Zn3CdS2Se2 in #156; PET-OMAD-S (machine-learned potential); volume 22.1 Å³/atom
NbSSe, sheet, isotropic in-plane strain of +2%; PW91 (remark: doubtful); work function 5.96 eV